DFT results

Within DFT-PBE, SnGeSi2O8 (space group Imm2) is found to have a theoretical energy band gap of 2.05 eV.
ScTaO4 (space group I-4m2) was studied in GW (G₀W₀@PBE), where its theoretical energy band gap equals 4.13 eV.